First-principles data

CsRbIn2O2 [Cm] / SOGGA / harmonic mean of the directional hole effective masses: 1.041 m_0
Cd4MgSe4Te [Imm2] / HSE06 (remark: doubtful) / harmonic mean of the directional hole effective masses: 0.350 m_0
Cs₂HgIBr₃ [Immm] / PBEsol / harmonic mean of the directional hole effective masses: 0.416 m_0 / GH: 4.71 GPa / VRH Young's modulus: 12.82 GPa / Poisson's ratio (Hill): 0.361 / longitudinal acoustic velocity (polycrystalline average): 2.131 km s⁻¹
La₂InS₄Cl [C2/m] / r2SCAN / harmonic mean of the directional hole effective masses: 0.575 m_0 / ω_max(Γ) of the simulation cell: 291.2 cm^-1
Ba₂CaCl₆ [P-62m] / LDA / harmonic mean of the directional hole effective masses: 1.153 m_0
K₂In₂As₂O [C2/m] / r2SCAN (remark: doubtful) / harmonic mean of the directional hole effective masses: 0.620 m_0
Cd₆MgTe₇ [R3m] / r2SCAN / harmonic mean of the directional hole effective masses: 0.271 m_0
NiC2N2SeS [Cm] / optB88-vdW / harmonic mean of the directional hole effective masses: 0.738 m_0 / maximum spin magnetic moment on a single atom: 1.282 Bohr magnetons
MgAl₂Te₄ [I-4] / PBEsol / harmonic mean of the directional hole effective masses: 0.378 m_0 / GH: 15.34 GPa / VRH Young's modulus: 39.04 GPa / elastic stiffness c11: 41.16 GPa / elastic stiffness c12: 17.38 GPa
ZrTi₂S₃H₃Br₃ [Cm] / rVV10 / harmonic mean of the directional hole effective masses: 1.431 m_0 / GH: 24.63 GPa / VRH Young's modulus: 63.01 GPa / ω_max(Γ) of the simulation cell: 1253 cm^-1 / mixing energy relative to ZrSHBr and TiSHBr in the R3m structure: 11.48 meV per atom / Poisson's ratio (Hill): 0.279
In₂BP₃ [Imm2] / r2SCAN / harmonic mean of the directional hole effective masses: 0.191 m_0
Cd₄S₂SeTe [P-4m2] / r2SCAN+D3(BJ)-ATM / harmonic mean of the directional hole effective masses: 0.290 m_0
ScBi₂S₄Br [C2/m] / PBEsol (remark: doubtful: it relaxed to a cell whose proportions differ from the given one's by over 8%) / harmonic mean of the directional hole effective masses: 0.863 m_0 / GH: 27.25 GPa / VRH Young's modulus: 67.82 GPa / Poisson's ratio (Hill): 0.244 / longitudinal acoustic velocity (polycrystalline average): 3.648 km s⁻¹
BaYSe₂F [P4/mmm] / GLLB-SC / harmonic mean of the directional hole effective masses: 0.526 m_0
CaPb₂Cl₆ [C2/m] / r2SCAN+rVV10 / harmonic mean of the directional hole effective masses: 2.149 m_0 / ω_max(Γ) of the simulation cell: 252.8 cm^-1
KNaHOCl [Pm] / r2SCAN (remark: doubtful) / harmonic mean of the directional hole effective masses: 3.572 m_0
HfH2SeS [C2/m] / vdW-DF-cx / harmonic mean of the directional hole effective masses: 0.274 m_0 / ω_max(Γ) of the simulation cell: 4161 cm^-1
Cs₂PbCl₄Br₂ [I4/mmm] / MS-PBEl (remark: doubtful) / harmonic mean of the directional hole effective masses: 2.157 m_0
ordered Zn₀.₆Hg₀.₄Te [R3m] / LDA (remark: doubtful: the gap is so narrow that the bands may be inverted) / harmonic mean of the directional hole effective masses: 0.070 m_0
BaHBr₂ [P2/m] / r2SCAN+D4 (remark: doubtful) / harmonic mean of the directional hole effective masses: 0.965 m_0
NiCN₂ [R-3m] / LMBJ / harmonic mean of the directional hole effective masses: 0.814 m_0 / maximum spin magnetic moment on a single atom: 1.695 Bohr magnetons
Sr₃Mg₂Cu₂As₄ [P-3m1] / LDA+SOC (remark: doubtful: the gap is so narrow that the bands may be inverted) / harmonic mean of the directional hole effective masses: 0.108 m_0
CdZn₅S₅Se [P3m1] / PBEsol / harmonic mean of the directional hole effective masses: 0.405 m_0 / GH: 29.30 GPa / VRH Young's modulus: 77.43 GPa / elastic stiffness c11: 112.3 GPa / elastic stiffness c12: 54.87 GPa
Ba₃Sc₄O₉ [R-3m] / TM / harmonic mean of the directional hole effective masses: 1.251 m_0